[DFT-r2SCAN] LaIrGe [P213]: interband contribution to ε_2 at 3 eV = 13, interband contribution to ε_2 at 5 eV = 7.7